crystal  case  method  remark  thermodynamic transition level ε(+2/+1) relative to the Si valence band maximum [eV]
P at the Si site with added H near the SiO2/Si(001) interface, interface structure 3  7.7 Å into the Si from interface 1  TASK  one site in one model; a metastable level in HSE06; the passivant doesn't stay bonded at the defect; its depth differs with its charge; the same calculation in HSE06 missed its lab check  0.13